Computed values

With r2SCAN on r2SCAN+rVV10 geometries, we obtain for a free-standing (-111) film of 6 cation layers cut from monoclinic (P21/c) Hf0.5Zr0.5O2 (Hf and Zr in alternate planes, bare, doped with 1 La for Hf and 1 interstitial H per 44 Å² cell, dopants in the second cation layer) (remark: the same calculation in r2SCAN+rVV10 missed its lab check) a segregation energy relative to the film center (negative if favorable) of -0.003 eV per La.